{"compound": "Gd-substituted wurtzite AlN (4.17% cation-site substitution)", "system": "stress-free, one quasi-random Al46Gd2N48 cell", "method": "LDA", "piezoelectrically stiffened longitudinal sound velocity along the c axis [km s⁻¹]": 10.12}
{"compound": "wurtzite ZnO with Mg on 66.7% of the cation sites", "system": "(0001) film at 0% biaxial strain, one quasi-random Mg32Zn16O48 cell", "method": "r2SCAN+rVV10", "remark": "not checked against measurements", "piezoelectrically stiffened longitudinal sound velocity along the c axis [km s⁻¹]": 7.35}
{"compound": "wurtzite GaN with Sc on 50% of the cation sites", "system": "stress-free, one quasi-random Ga24Sc24N48 cell", "method": "HSE06", "remark": "not checked against measurements", "piezoelectrically stiffened longitudinal sound velocity along the c axis [km s⁻¹]": 6.69}
{"compound": "Mg-substituted wurtzite BeO (25% cation-site substitution)", "system": "stress-free, one quasi-random Be36Mg12O48 cell", "method": "PBEsol", "remark": "not checked against measurements", "piezoelectrically stiffened longitudinal sound velocity along the c axis [km s⁻¹]": 10.29}
{"compound": "Ca-Hf co-doped wurtzite Al0.75Sc0.25N with 2.08% Ca and 2.08% Hf on the cation sites", "system": "stress-free, one quasi-random Al34Sc12HfCaN48 cell", "method": "r2SCAN+rVV10", "piezoelectrically stiffened longitudinal sound velocity along the c axis [km s⁻¹]": 8.99}
{"compound": "B-substituted wurtzite AlN (20.8% cation-site substitution)", "system": "stress-free, one quasi-random Al38B10N48 cell", "method": "LDA", "piezoelectrically stiffened longitudinal sound velocity along the c axis [km s⁻¹]": 11.24}
{"compound": "Zn-Zr co-doped wurtzite AlN with 16.7% Zn and 16.7% Zr on the cation sites", "system": "(0001) film at -1% biaxial strain, one quasi-random Al32Zn8Zr8N48 cell", "method": "r2SCAN+rVV10", "remark": "not checked against measurements", "piezoelectrically stiffened longitudinal sound velocity along the c axis [km s⁻¹]": 8.61}
{"compound": "La-substituted wurtzite AlN (8.33% cation-site substitution)", "system": "(0001) film at -2% biaxial strain, one quasi-random Al44La4N48 cell", "method": "LDA", "remark": "not checked against measurements", "piezoelectrically stiffened longitudinal sound velocity along the c axis [km s⁻¹]": 9.89}